Calculated properties

optPBE-vdW gives Ag2 Ba1 Ge2 (space group I4/mmm) an average DOS within approximately ±0.2 eV of the Fermi level of 0.369 states/eV per atom.

WC gives a (001)-cut slab of Ag2 Al1 Cu3 (approximately 13 Å thick, indexed in the unit cell of the ordered structure) an average DOS within approximately ±0.2 eV of the Fermi level of 0.290 states/eV per atom.